DFT results

beta-Si3N4, osmium-for-silicon substitution (Os_Si), charge +2, spin 1, about Cs symmetry, nucleus: Si with 4 N at 1.71 to 1.79 Å, 3.1 Å from the atom with the most spin, mean of 2 alike
functional: DD-PBE0 on HSE06 geometries
remark: the ground state is unsure
spin-up minus spin-down electron count in the atom's Voronoi cell: 0.010 electrons

the reaction Ru(dmbd)(CO)3* → Ru(CH3C(CH2)C(CH2)CH2)(CO)3* + H* on Ru(10-15) precovered with 5.9 NH per nm², 1.69 nm² cell, dmbd: 2,3-dimethylbutadiene
functional: optB88-vdW//rev-vdW-DF2
remark: the same calculation in rev-vdW-DF2 missed its lab check on clean surfaces' barriers; the layer rearranges into a higher form than its reference, and a lower one may exist; an adsorbed state may be short-lived; the barrier may be far too high, as the path may not begin at the reactant's lowest pose; the search may have missed a lower arrangement of the layer; further bonds break past the saddle
activation energy from the adsorbed reactant: 0.48 eV

VC (space group #225), fluorine trapped by the carbon vacancy, F with 6 V and 12 C neighbors, incl. vacancy formation, μ_F from HF with H2 released, μ_C from pure C
functional: RPBE on rescaled r2SCAN geometries
remark: not checked against measurements; run without spin, though r2SCAN would give the crystal moments
heat of solution without zero-point correction: -0.06 eV
dissolution energy with r2SCAN zero-point correction: -0.12 eV

wurtzite BeO with Mg on 8.33% of the cation sites, stress-free, one quasi-random Be44Mg4O48 cell, uniform polarization reversal through the layered hexagonal structure
functional: PBEsol
switched charge density along c divided by two (Ps): 117.0 μC/cm²

InP, oxygen at an interstitial site (O_i), uncharged
functional: HSE06 (partly with r2SCAN force constants) + T-matrix
remark: not checked against measurements; rough, as an atom is too loosely held to be harmonic
lowest resonant phonon-scattering frequency, sharp or broad, from the scattering phase shifts: 0.96 THz

C (space group Fd-3m), Sc on C's site, net spin 1 μB at charge 0 and 0 μB at charge -1
functional: r²SCAN
remark: such energies were too low in their lab check
vertical emission energy for recombination of a conduction band electron with the defect in charge state 0: 2.37 eV
vertical defect-to-conduction-band transition energy, initial charge -1: 3.19 eV
vertical emission energy for radiative hole capture at charge state -1: 1.16 eV
E_abs for hole photoemission to the valence band from q = 0 (vertical): 1.99 eV

α-cristobalite SiO2 (101) with silanol number αOH = 4.9 nm⁻² (single silanols), surface O atom (bonded to H and Si, and to Sr of the adsorbate; 0.4 Å below the adsorbate-free surface's top heavy atom) beside intact adsorbed SrCp2, surface coverage 0.61 nm⁻²
functional: r2SCAN ΔSCF on r2SCAN+rVV10 geometries
remark: its lab check passed, but had no case like this
O 1s BE (vs. E_vac of the adsorbate-free surface, one-point calibration to experiment): 537.77 eV
oxygen 1s core-electron binding energy shift (ΔCEBE) from the same level in the substrate: -0.20 eV
O 1s core-level shift excluding final-state screening, relative to the same line of the substrate: -0.06 eV
ΔBE_final(O 1s) vs. substrate peak: -0.14 eV

amorphous In-Ga-Zn-O (In:Ga:Zn = 2:3:1), O atom (bonded to 3 Ga at 1.90 to 1.94 Å), quenched, defect-free, sample ID 8
functional: r²SCAN
remark: such values missed their lab check; a learned potential made the glass
electric quadrupole coupling constant C_Q of the O-17 nucleus: 4.82 MHz
quadrupolar asymmetry: 0.49

C on O's site near the interface of amorphous HfO2 on amorphous InGa3Zn2O8, 6.8 Å into the amorphous InGa3Zn2O8 from interface 2
functional: r²SCAN
remark: one site in one model; one charge is only metastable; the glass itself may hold the carrier; the defect moves or rebonds away from this site; includes a wider rearrangement of the stack; an unsure charge correction; its depth differs with its charge; the same calculation in HSE06 missed its lab check
Et − Ev (+6/+4), a-InGa3Zn2O8: 2.41 eV

loss of one hydrogen atom from CH3* to give CH2* + H* on Mo(321) precovered with CH3 at 7.2 per nm², lateral cell area: 1.11 nm²
functional: rev-vdW-DF2
remark: this method missed its lab check on clean surfaces' barriers; the search may have missed a lower arrangement of the layer
activation energy from the adsorbed reactant: 0.44 eV
reverse activation energy relative to the separately adsorbed products: 0.96 eV
ΔEa,app (covered − clean), with gas-phase reference states: 0.21 eV

monoclinic ZrO2 (space group #14), beryllium-for-zirconium substitution (Be_Zr), charge -1, spin 1/2, about C1 symmetry, nucleus: Zr with 7 O at 2.03 to 2.38 Å, 2.12 Å from the atom with the most spin
functional: PBEsol on HSE06 geometries
remark: this charge is never the stable one
⁹¹Zr quadrupole coupling constant CQ: -32.9 MHz
spin-up minus spin-down electron count in the atom's Voronoi cell: -0.011 electrons

AlN, sulfur-for-nitrogen substitution neighboring a magnesium-for-aluminum substitution (S_N–Mg_Al), charge +1, spin 1/2, about Cs symmetry, nucleus: N with 4 Al at 1.87 to 1.90 Å, 2.92 Å from the atom with the most spin, mean of 2 alike
functional: r2SCAN on HSE06 geometries
remark: in a test radical the isotropic part was over 25% off the all-electron value
¹⁴N Fermi contact hyperfine constant: 2.71 MHz
nitrogen-14 anisotropic hyperfine parameter (A∥ − a)/2: 2.83 MHz

the product complex of the gas-phase abstraction ReF6 + SiCl3 → ReF5 + SiCl3F, triplet
functional: PW6B95-D3(BJ)//ωB97X-D3(BJ)
remark: not checked against measurements; strong spin-orbit coupling is left out
H(298 K) − ΣH(free reactants, 298 K): -300.9 kJ/mol

amorphous gallium zinc oxide with an atomic Ga:Zn ratio of 5:1, Ga atom (bonded to 4 O; to 5 O without the defect; 1.95 Å from the defect) at an O vacancy (charge +2; the missing O was bonded to 3 Ga and 1 Zn; nearest metals Ga at 1.9 Å, Ga at 2.3 Å, Zn at 2.5 Å, Ga at 2.8 Å and Ga at 3.0 Å)
functional: LAK on r2SCAN geometries
remark: such values missed their lab check; a learned potential made the glass; includes a lasting rearrangement of the glass
⁷¹Ga quadrupolar coupling constant C_Q: 13.3 MHz

BN (space group #216), boron vacancy defect (Vac_B), μ_tot(q = +1) = 2 μB, μ_tot(q = 0) = 3 μB, q = +1 in a metastable atomic configuration
functional: HISS
remark: may be a broken-symmetry spin state; such values missed their lab check
E(q = +1, Req of q = 0) − E(q = +1, Req of q = +1): 0.40 eV
electron–phonon coupling strength (Huang–Rhys factor) in charge state +1, from the geometry of charge state 0: 3.8
effective phonon energy ħΩ in charge state +1, along the +1/0 configuration coordinate: 87 meV
E(q = 0, Req of q = +1) − E(q = 0, Req of q = 0): 0.41 eV
electron–phonon coupling strength (Huang–Rhys factor) in charge state 0, from the geometry of charge state +1: 3.9
effective phonon energy ħΩ in charge state 0, along the +1/0 configuration coordinate: 88 meV

bare tetragonal SrTiO3(001), SrO-ended, ordered monolayer of the carboxylic acid C13H26O2 (R-COOH → RCOO* + H*, R = dodecyl, H* on a surface anion)
functional: BEEF-vdW on rev-vdW-DF2 geometries
remark: not checked against measurements; a small difference, which magnifies errors; at one density or more, includes a rearrangement of the surface
reaction energy per additional molecule as coverage goes from 3.30 to 4.95 nm⁻² (negative if favourable): -2.1 eV